First-principles data

r2SCAN+rVV10 run on S (P212121), neutral S vacancy (site 2 of 4), 32-atom cell, from the pure elements (remark: doubtful: it includes the strain energy of another functional's geometry) finished: formation energy = 0.2 eV
DFT (PBEsol) run on cubic BN (F4̄3m), Hg-on-B substitution (HgB), 1 of 27 replaced (remark: doubtful: the moment doesn't fit the electron count, so bands are partly filled on this k-mesh) finished: computed widest gap near the Fermi level = 3.158 eV, computed gap between filled and empty levels = 0.000 eV; vs experiment: undoped BN (zincblende, F-43m): band gap 6.4 eV (300 K, indirect)
SCAN+rVV10 run on inverse Heusler Mn₂CoSb, (110) face, 6.3 Å slab (remark: doubtful: it includes the strain energy of another functional's geometry) finished: surface energy = 1.4 J/m²
hybrid DFT (HSE06) run on Mn2NiAl3 (P4/mmm), (110) surface, 5.9 Å film finished: magnetic moment = 1.3 μB per atom
hybrid DFT (HSE06) run on tetragonal ordered Zr₀.₅Ti₀.₅N (P4mm), neutral vacancy on the N sublattice (VN) (site 4 of 6), 48 atoms per supercell, pure elements as reference (remark: doubtful: it includes the strain energy of another functional's geometry) finished: formation energy = 3.4 eV
r2SCAN+rVV10 run on trigonal SnZnSSe (P3m1), 2D sheet, layer count 2 finished: mean distance to the nearest neighbour = 2.478 Å, height between the outermost atoms = 12.85 Å, mean spacing of the layers = 8.008 Å
r2SCAN+rVV10 run on LaFI₂, 2D sheet finished: electron affinity = 3.7 eV
PET-MAD-S 1.6 (machine-learned potential) run on triclinic Nb₆WC₂N₅ (P1), neutral vacancy on the Nb sublattice (VNb) (site 1 of 6), 28 atoms per supercell, pure elements as reference finished: formation energy = 3.6 eV
DFT (PBEsol) run on tetragonal intermetallic MgPd₅Al₄ (P4/mmm) finished: volume = 14 Å³ per atom
DFT (PBEsol) run on monoclinic intermetallic BaZn₂Al₂Ga₃ (Cm) finished: density of states within about 0.4 eV of the Fermi level = 0.286 states/eV per atom, energy of mixing from BaZn2Al5 and BaZn2Ga5 in the Immm structure = -4.875 meV/atom
DFT (PBEsol) run on Cd2OSe (I-42d), (110) surface, 3.9 Å film finished: ionization energy = 5.9 eV
DFT (PBEsol) run on Sc8As3SeS4 (R-3m), P substituting for As, 1 in 6 finished: density of states within about 0.4 eV of the Fermi level = 0.404 states/eV per atom